Computed values

Formula & Case & Method & Remark & Final-state energy with products adsorbed, relative to reactants at infinite separation [eV] \\
\hline
bare (0001) face of ruthenium & reaction Ru(dmbd)(CO)3 → Ru(dmbd)(CO)3* (between the inhibitors; Ru(dmbd)(CO)3 = tricarbonyl(2,3-dimethylbutadiene)ruthenium) at a full inhibitor layer of acetylacetone (enol) (bound by Hacac → C5H7O2* + ½ H2; 2.5 per nm²), less one molecule per cell,, 1.57 nm² supercell & rev-vdW-DF2//r2SCAN+rVV10 & not checked against measurements; other bonds change too & -2.81 \\